Q: What does DFT (PBEsol) give for Ge2SnSiO8 in P1 (remark: doubtful: the cell and its end members may not have kept one structure)?
A: The enthalpy of mixing ΔH$_{mix}$ from the C2 end members GeSiO$_{4}$ and GeSnO$_{4}$ is -1.259 meV/atom.